Calculated properties

Task: estimate the r2SCAN+rVV10 result for triclinic C16Co2F24Se8 (space group P-1, #2).
Answer: maximum local spin moment 1.038 μB

Task: estimate the PBE result for monoclinic Ca-Cr-Au compound CaCr4Au (space group P21/m, #11).
Answer: maximum local spin moment 1.700 μB